* Y2Zr2O7 in Cm, (111) surface: r2SCAN surface energy σ 1.1 J/m^2
* TaNiB in Pmmn: r2SCAN total magnetic moment per atom 0.0 Bohr magnetons per atom
* TeSO in P-1: r²SCAN+rVV10 ρ 4.30 g/cm3, ΔE vs. competing phases 97 meV atom⁻¹, E_coh 3.32 eV atom⁻¹
* MgW2CoP4 in P6_3/mmc: r²SCAN+rVV10 total magnetic moment per atom 0.0 Bohr magnetons per atom
* AlTiS3 in P2/c: r²SCAN+rVV10 atomic volume 20 A^3/atom
* TiTa2ON4 in Pmma, (2 0 1) facet: r2SCAN surface energy σ 1.2 J/m^2
* BaGd2PdO5 in P4/mbm: r2SCAN E_form -2.9 eV atom⁻¹
* In2GaTe4Br in C2: HSE06 computed band gap 1.7 eV
* Th3Mn3Fe8B4 in P6/mmm: r2SCAN (remark: the magnetic order is undecided) total magnetic moment per atom 1.3 Bohr magnetons per atom
* SrNbWO6 in P4_2/mmc: r2SCAN total magnetic moment per atom 0.0 Bohr magnetons per atom
* Y3MnO6 in P1: r²SCAN+U (remark: the magnetic order is undecided) max. atomic moment 3.40 μ_B, magnetization 0.35 T, energy change from FM to the most stable non-FM ordering 0.0 meV per magnetic atom
* Ir2AsO5 in C2/m: r²SCAN+rVV10 (remark: the magnetic order is undecided) max. atomic moment 0.07 μ_B, magnetization 0.01 T, magnitude of the spin polarisation P at the Fermi energy 1 %, energy change from FM to the most stable non-FM ordering 0.0 meV per magnetic atom
* Ba4TiAs4 in P-43n, gap: HSE06, wavelength: 589, thickness: 500: r²SCAN with independent particles and HSE06's gap, where absorption reaches 1 per μm photon energy at which the absorption coefficient reaches 1 μm⁻¹ 1.66 eV
* LaBiRuO5 in P-1: r²SCAN+rVV10 max. atomic moment 0.78 μ_B, magnetization 0.00 T, energy change from FM to the most stable non-FM ordering -133 meV per magnetic atom
* MnFe2O4 in Cmcm, (1 3 1) facet: r²SCAN+U surface energy σ 1.2 J/m^2
* RuSF2 in C2/m: r²SCAN+rVV10 ρ 4.73 g/cm3, ΔE vs. competing phases 41 meV atom⁻¹, E_coh 4.34 eV atom⁻¹
* BaSe in Cmcm: r²SCAN+rVV10 computed band gap 2.1 eV [experiment: BaSe (cubic): band gap = 3.6 eV (70 K, direct)]
* Li2C2O4·8H2O in P-1: r²SCAN+rVV10 G 13.1 GPa, Young's modulus E 33.6 GPa
* Al2Sn2O5 in P2/c: r²SCAN+rVV10 E_form -2.5 eV atom⁻¹
* CuTaF8 in P2_1/c: r²SCAN+rVV10 ρ 5.39 g/cm3, ΔE vs. competing phases 19 meV atom⁻¹, E_coh 4.71 eV atom⁻¹
* FeSn2Sb in I4_1/acd, double counting: fixed, bands: r2scan, kelvin: 600: r²SCAN+DMFT at 600 K with a fixed double counting magnetic-ion character at the poorer band edge in DMFT, set to 0 if gapless or if a wide band determines the gap 0.00 %
* FeNi2Ge2As in Pnma: r2SCAN E_form -0.2 eV atom⁻¹
* Ba2Mg(NH2)6 in R-3, (0001) facet: r2SCAN ionization potential (IP) 4.5 eV
* Ni3In2Bi5 in P21/m: r²SCAN+rVV10 atomic volume 24 A^3/atom